one F atom replacing one O atom in a-InGaZnO$_{4}$ cooled at a rate of 270 K ps⁻¹ was studied in HSE06 (remark: a learned potential made the glass; not checked against measurements; the sites that gave a value needn't be typical), where its width (standard deviation) of the distribution over sites of V_O filling energies (from half a molecule of F$_{2}$, charge going from +2 to +1, E$_{F}$ = E$_{CBM}$) equals 0.63 eV.
one Cl atom replacing one O atom in amorphous In-Ga-Zn oxide (In:Ga:Zn atomic ratio 1:1:2) was studied in DD-PBE0 (remark: a learned potential made the glass; not checked against measurements; the sites that gave a value needn't be typical), where its width (standard deviation) of the distribution over sites of V_O filling energies (from half a molecule of Cl$_{2}$, charge going from 0 to +1, E$_{F}$ = E$_{CBM}$) equals 0.33 eV.
O-site Cl in amorphous In-Ga mixed oxide ([In]:[Ga] = 3:1) was studied in DD-PBE0 (remark: a learned potential made the glass; not checked against measurements; the sites that gave a value needn't be typical), where its width (standard deviation) of the distribution over sites of V_O filling energies (from half a molecule of Cl$_{2}$, charge going from 0 to +1, E$_{F}$ = E$_{CBM}$) equals 0.39 eV.